At the r²SCAN with HSE06 band edges level, a Ba-on-Au antisite defect in AuBaSF (Cmme) (remark: further charges may be stable) shows a N_unpaired (q = +1) of 0.00 and a N_unpaired (q = 0) of 1.

According to r²SCAN with HSE06 band edges, a Ca vacancy defect in Ca5SrO6 (C2/m) (site 4g at 0 0.33 0) has a full width at half maximum of the emission band at 300 K for electron capture at charge -1 of 0.56 eV.

According to r²SCAN, the (110) Ni3Y2Si5 surface (Ibam) (terminated by Si over 2 Ni) has a workfunction of 4.68 eV.

At the HSE level, the Nb–S complex (Nb_Hf–S_O) in monoclinic HfO2 (remark: some electrons of Nb_Hf–S_O(-2) may be the host's own; a level of Nb_Hf–S_O may be missing) shows a M_tot (q = -2) of 1 μ_B.